Compound  Space group  Case  Theory  Remark  Result  experimental value
ordered Ta0.5Nb0.5C  P-6m2, #187  -  PET-OMat-S (machine-learned potential)  -  bulk modulus 270 GPa  -
BiInSb2Te6  R3m, #160  P = 0.5 GPa  r²SCAN  -  density of states at the Fermi level 0.013 states/eV per atom  -
Li3NbS4  P-43m, #215  (001) in-plane biaxial strain of +1.5%  GGA-PBEsol  doubtful  mean electron effective mass 1.87 m_e  -
ordered Ta0.5Nb0.5VO5  Pm, #6  -  GGA-PBE  -  theoretical smallest direct gap 1.716 eV  -
La2YLuO6  P3m1  -  GGA-PBE  -  volume 14.8 Å³/atom  -
WVSe2Te2  P-6m2, #187  in the WMoSe2Te2 lattice  LDA  -  density of states within about 0.2 eV of the Fermi level 0.582 states/eV per atom; spin polarisation near the Fermi level -29.73 %; largest spin moment on one atom 0.707 μB  -
BaSr2S3  P-3m1  -  GGA-PBEsol  -  lattice constant a 4.304 Å; lattice constant c 10.57 Å; density 4.002 g/cm³; mean distance to the nearest neighbour 3.027 Å  -
ordered In0.5Ga0.5S0.25Se0.75  P3m1, #156  -  SevenNet-0+D3(BJ) (machine-learned potential)  -  formation energy -0.54 eV/atom  -
Zn2GeSiN4  P21  +0.5% biaxial strain in the (001) plane  GGA-PBE  -  energy relative to the unstrained cell 0.627 meV/atom; mean in-plane stress, positive in tension 1.777 GPa  -
cubic MoC  Fm-3m  -  GGA-PBEsol  -  elastic constant C44 125.9 GPa; Poisson's ratio (Hill average) 0.294; longitudinal speed of sound in a polycrystal 8.192 km/s; transverse speed of sound in a polycrystal 4.426 km/s; elastic Debye temperature 679.5 K  MoC (hexagonal): Poisson's ratio = 0.204; MoC (phase not stated): Debye temperature = 620 K
Pd2CuSn  P-6m2, #187  -  GGA-PBEsol  -  lattice constant a 3.843 Å; lattice constant c 5.509 Å; density 9.310 g/cm³; mean distance to the nearest neighbour 2.599 Å  Pd2CuSn (cabriite): density = 10.7 g/cm³
MgZn5Te6  Pmm2, #25  -  PET-OMAD-S (machine-learned potential)  without LO-TO splitting  highest zone-center phonon frequency 268 cm-1  -
Ga2SSeTe  -  two-dimensional crystal  LDA  doubtful  work function 5.47 eV  -
SMoO6  P42_12, #90  -  MACE-MPA-0 (machine-learned potential)  -  lowest optical phonon at the zone centre (negative if imaginary) -548.6 cm⁻¹  -
ordered In0.5Ga0.5As0.5Sb0.5  Cm, #8  -  MACE-MPA-0 (machine-learned potential)  -  formation energy -0.18 eV/atom  -
TiSi2O6  C222, #21  (001) in-plane biaxial strain of +2%  GGA-PBE  -  volume 16.2 Å³/atom  -
ordered Mg0.25Hg0.5Zn0.25Se  Pmm2, #25  -  MACE-MPA-0 (machine-learned potential)  -  formation energy -0.58 eV/atom  -
MoAlGe  P3212  +2.4% biaxial strain in the (0001) plane  CHGNet 0.3.0 (machine-learned potential)  -  volume 15.6 Å³/atom  -
antiperovskite CdCNi3  -  -  LDA  -  volume 10.8 Å³/atom  -
Mn2FeCo9  P4/mmm, #123  -  GGA-PBE  -  formation energy 0.07 eV/atom  -
ordered Ge0.25Si0.75  Fmm2, #42  (100) in-plane biaxial strain of +1%  PW91  doubtful: the gap is so narrow that the bands may be crossed or inverted  theoretical band gap 0.11 eV  -
Hf3NbFe8  P3m1, #156  uniaxial [0001] strain of -1.6%  LAK  -  net magnetic moment 1.28 μB/atom  -
InAl2N3  P3m1, #156  -  mBJ  -  mean electron effective mass 0.28 m_e  -
ordered Sn0.25Ge0.5Si0.25O2  C2/m, #12  uniaxial [001] strain of -0.5%  GGA-PBEsol  -  mean electron effective mass 0.26 m_e  -